| formula | system | functional | remark | E_def(surface) [eV] | ΔE_def of the adsorbate [eV] | ΔE_int of the deformed adsorbate and slab [eV] | change in nonlocal dispersion energy on adsorption [eV] |
|---|---|---|---|---|---|---|---|
| Hf(OiPr)4 adsorbed on amorphous SiO2 with 2.1 OSiMe3 and 2.1 OH per nm² | coverage 0.69 × 10¹⁴ cm⁻², molecular state | r²SCAN+rVV10 | one small patch, and a learned potential made the glass; the surface is metastable, as it has a lower form; at best metastable, as a reacted form is lower in r2SCAN+rVV10 | 0.41 | 0.60 | -2.10 | -1.20 |